Calculations on the La-Ni-Rh-Ga compound LaNiRh<sub>2</sub>Ga<sub>4</sub> (No. 166) with r²SCAN yield a permittivity at 633 nm (ε1) of -2.6 and a permittivity at 633 nm (ε2) of 15. Calculations on PrAgAl2 (R-3m) with r²SCAN yield an elastic constant (C11) of 136 GPa, an elastic constant (C12) of 52.7 GPa, an elastic constant (C13) of 54.8 GPa, an elastic constant (C33) of 149 GPa, an elastic constant (C44) of 43.6 GPa and an elastic constant (C14) of -7.2 GPa.